Ru(C6H6)(chd) adsorbed on Al-terminated RuAl(100) precovered with 22.3 Ru per nm², 1.61 nm² cell, chd: 1,3-cyclohexadiene
functional: rev-vdW-DF2
remark: the surface itself rearranges; an adsorbate's ring lies on the surface, and has nearly left its metal; it may split as it lands; the search may have missed a lower arrangement of the layer
minimum Ru(ads)-Ru(surf) bond distance: 2.33 Å
smallest bond length between C of the adsorbate and Ru of the surface: 2.14 Å
smallest bond length between H of the adsorbate and Ru of the surface: 1.99 Å
max. C-C bond length (adsorbate): 1.54 Å
d_max(Ru-C) within the adsorbate: 2.40 Å
adsorbate C–H bond length: 1.19 Å